{"compound": "dehydrated amorphous SiO₂ with strained, exposed Si sites and 1.4 free OH/nm²", "system": "C atom (bonded to 3 H and C; 2.8 Å above the adsorbate-free surface's top heavy atom) of intact adsorbed SiMe3(NEt2), surface coverage 0.69 nm⁻²", "method": "r2SCAN ΔSCF on r2SCAN+rVV10 geometries", "remark": "not checked against measurements; one small patch, and a learned potential made the glass; the surface is metastable, as it has a lower form", "core-level C 1s binding-energy shift (relative to C bonded to 3 H and C in gaseous SiMe3(NEt2)) [eV]": 1.17, "initial-state part of the C 1s shift (relative to C bonded to 3 H and C in gaseous SiMe3(NEt2)) [eV]": 1.78, "final-state (screening) part of the C 1s shift (relative to C bonded to 3 H and C in gaseous SiMe3(NEt2)) [eV]": -0.61}